First-principles data

We ran r2SCAN on orthorhombic Ti₄NbB₆ (space group Cmmm) and found that its real part of the dielectric function at 633 nm is 3.9 and its dielectric loss factor ε″ at 633 nm wavelength is 20.
When hexagonal FeCo₆Ge (space group P6̄m2) is calculated with r2SCAN, the real part of the dielectric function at 633 nm is -6.9 and the dielectric loss factor ε″ at 633 nm wavelength is 27.
When rhombohedral La₈RhIr₃Au₃ (space group R3̄m) is calculated with r2SCAN, the real part of the dielectric function at 633 nm is -4.1 and the dielectric loss factor ε″ at 633 nm wavelength is 14.
When orthorhombic HfTi₂S (space group Cmcm) is calculated with r2SCAN, the real part of the dielectric function at 633 nm is 2.5 and the dielectric loss factor ε″ at 633 nm wavelength is 20.
We ran r2SCAN+rVV10 on orthorhombic PdTe₄ (space group Pmna) and found that its real part of the dielectric function at 633 nm is -10 and its dielectric loss factor ε″ at 633 nm wavelength is 30.
When TaMnFeGa (space group F-43m) is calculated with r2SCAN, the real part of the dielectric function at 633 nm is 8.6 and the dielectric loss factor ε″ at 633 nm wavelength is 19.
When hexagonal Mo₂Co₃Ir₃ (space group P6̄m2) is calculated with r2SCAN, the real part of the dielectric function at 633 nm is 13 and the dielectric loss factor ε″ at 633 nm wavelength is 51.
When orthorhombic PdUSe₃ (space group Pnma) is calculated with r2SCAN, the real part of the dielectric function at 633 nm is 10 and the dielectric loss factor ε″ at 633 nm wavelength is 14.
We ran r2SCAN on cubic Nd₆Mg₂₃C (space group Fm3̄m) and found that its real part of the dielectric function at 633 nm is -10 and its dielectric loss factor ε″ at 633 nm wavelength is 24.
When orthorhombic CaNiC₂ (space group Amm2) is calculated with r2SCAN, the real part of the dielectric function at 633 nm is 9.4 and the dielectric loss factor ε″ at 633 nm wavelength is 13.
We ran r2SCAN on tetragonal CoGe₄ (space group I4/mmm) and found that its real part of the dielectric function at 633 nm is 5.7 and its dielectric loss factor ε″ at 633 nm wavelength is 20.
We ran r2SCAN on PdAgAu2 (space group Fm-3m) and found that its real part of the dielectric function at 633 nm is -7.1 and its dielectric loss factor ε″ at 633 nm wavelength is 13.
When tetragonal Hf₂Rh₂Cu₂InAl (space group P4̄m2) is calculated with r2SCAN, the real part of the dielectric function at 633 nm is 0.29 and the dielectric loss factor ε″ at 633 nm wavelength is 9.7.
When hexagonal ThAuSi (space group P6̄m2) is calculated with r2SCAN, the real part of the dielectric function at 633 nm is 10 and the dielectric loss factor ε″ at 633 nm wavelength is 14.
We ran r2SCAN+rVV10 on monoclinic PdRh₃Te₈ (space group C2/m) and found that its real part of the dielectric function at 633 nm is -2.5 and its dielectric loss factor ε″ at 633 nm wavelength is 22.
When hexagonal V₄AlC₂S (space group P6̄m2) is calculated with r2SCAN, the real part of the dielectric function at 633 nm is 3.3 and the dielectric loss factor ε″ at 633 nm wavelength is 16.